Calculations on the Cu_i–La_Al center in alpha-aluminium oxide (charge +3, spin 1, about C1 symmetry, nucleus: Cu with 6 O at 1.87 to 1.93 Å and 1 Al at 2.27 Å, part of the defect and with the most spin) with hybrid DFT (HSE06) (remark: transition-metal guests' couplings missed their lab check; much of the isotropic part may be the PAW potential's error; the orbital term is left out, and may be large) yield a principal ⁶³Cu hyperfine value (smallest in size) of -280 MHz, a principal ⁶³Cu hyperfine value (middle in size) of -285 MHz, a principal ⁶³Cu hyperfine value (largest in size) of -312 MHz and a core-polarization part of the isotropic ⁶³Cu hyperfine coupling of -146 MHz.